Calculated properties

Ca6NiAs2 [P-62m], (10-10) surface, 20.4 Å film; HSE06; work function: 2.48 eV
cubic MnFe2Al [F-43m], point defect Va_Fe^0 (next to 4 Fe and 4 Mn), 32-atom cell; r²SCAN+rVV10; DOS near EF (about ±0.4 eV): 0.787 states/eV per atom; spin polarization near EF: -8.55 %; net μ_spin per cell: 26.09 μB; max. atomic spin moment ms: 3.485 μB
rhombohedral PbSnTe2 [R-3m]; r²SCAN; theoretical bandgap: 0.57 eV
monoclinic HfVS2Se2 [C2/m], 2D slab, 1 layer; MACE-MPA-0 (machine-learned potential) (remark: doubtful: it includes the strain energy of another functional's geometry); heat of formation: -1.09 eV atom⁻¹